Calculated properties

crystal & symmetry & method & result \\
\hline
Ag$_3$Er$_2$CsTe$_5$ & Cmcm, #63 & r2SCAN+rVV10 & rms displacement at 298 K (Cs, a) 0.144 Å; rms displacement at 298 K (Cs, b) 0.138 Å; rms displacement at 298 K (Cs, c) 0.139 Å; rms displacement at 298 K (Ag, a) 0.149 Å; rms displacement at 298 K (Ag, b) 0.144 Å; rms displacement at 298 K (Ag, c) 0.161 Å \\
Sn3W(PO4)6 & R3 & r²SCAN & rms displacement at 298 K (O, c) 0.116 Å; rms displacement at 298 K (O, perpendicular to c) 0.106 Å \\
ScMgYSe$_4$ & Imma, #74 & r2SCAN+rVV10 & rms displacement at 298 K (Y, a) 0.111 Å; rms displacement at 298 K (Y, b) 0.099 Å; rms displacement at 298 K (Y, c) 0.107 Å; rms displacement at 298 K (Mg, a) 0.108 Å; rms displacement at 298 K (Mg, b) 0.112 Å; rms displacement at 298 K (Mg, c) 0.109 Å \\
Cu3Mg2SbO6 & R-3c & r²SCAN & rms displacement at 298 K (Cu, c) 0.062 Å; rms displacement at 298 K (Cu, perpendicular to c) 0.122 Å; rms displacement at 298 K (Mg, c) 0.088 Å; rms displacement at 298 K (Mg, perpendicular to c) 0.069 Å; rms displacement at 298 K (Sb, c) 0.058 Å; rms displacement at 298 K (Sb, perpendicular to c) 0.057 Å \\
parawollastonite (CaSiO3) & P21/c & r²SCAN & rms displacement at 298 K (O, a) 0.096 Å; rms displacement at 298 K (O, b) 0.089 Å; rms displacement at 298 K (O, c) 0.091 Å \\
Hf2ZrS6 & C2/m & r2SCAN+rVV10 & rms displacement at 298 K (Hf, a) 0.115 Å; rms displacement at 298 K (Hf, b) 0.078 Å; rms displacement at 298 K (Hf, c) 0.117 Å; rms displacement at 298 K (Zr, a) 0.127 Å; rms displacement at 298 K (Zr, b) 0.079 Å; rms displacement at 298 K (Zr, c) 0.128 Å \\
CuLa$_2$S$_4$ & P2$_1$/c, #14 & r²SCAN & rms displacement at 298 K (S, a) 0.100 Å; rms displacement at 298 K (S, b) 0.105 Å; rms displacement at 298 K (S, c) 0.112 Å \\
CaMnO3 & Pnma & r2SCAN+U & rms displacement at 298 K (Ca, a) 0.077 Å; rms displacement at 298 K (Ca, b) 0.074 Å; rms displacement at 298 K (Ca, c) 0.075 Å; rms displacement at 298 K (Mn, a) 0.051 Å; rms displacement at 298 K (Mn, b) 0.051 Å; rms displacement at 298 K (Mn, c) 0.051 Å \\
C$_{12}$H$_{22}$N$_2$O$_2$S$_2$ & P-1, #2 & r2SCAN+rVV10 & rms displacement at 298 K (C, a) 0.158 Å; rms displacement at 298 K (C, b) 0.179 Å; rms displacement at 298 K (C, c) 0.149 Å; rms displacement at 298 K (H, a) 0.223 Å; rms displacement at 298 K (H, b) 0.247 Å; rms displacement at 298 K (H, c) 0.222 Å \\
Mn$_3$Cd$_2$O$_8$ & C2/m, #12 & r2SCAN+U & rms displacement at 298 K (Cd, a) 0.070 Å; rms displacement at 298 K (Cd, b) 0.076 Å; rms displacement at 298 K (Cd, c) 0.078 Å; rms displacement at 298 K (Mn, a) 0.065 Å; rms displacement at 298 K (Mn, b) 0.058 Å; rms displacement at 298 K (Mn, c) 0.057 Å \\
PtSr$_2$H$_6$ & Cmce, #64 & r²SCAN & rms displacement at 298 K (H, a) 0.157 Å; rms displacement at 298 K (H, b) 0.175 Å; rms displacement at 298 K (H, c) 0.175 Å \\
Ir$_2$LaAs$_2$ & P4/nmm, #129 & r²SCAN & rms displacement at 298 K (La, c) 0.074 Å; rms displacement at 298 K (La, perpendicular to c) 0.073 Å; rms displacement at 298 K (Ir, c) 0.072 Å; rms displacement at 298 K (Ir, perpendicular to c) 0.072 Å; rms displacement at 298 K (As, c) 0.070 Å; rms displacement at 298 K (As, perpendicular to c) 0.069 Å \\